Within r2SCAN, MoReC (Pna2_1, #33) is found to have a net spin moment of 0.00 μB per atom.

PdScTe3 (Cm) was studied in r2SCAN+rVV10, where its net spin moment equals 0.00 μB per atom.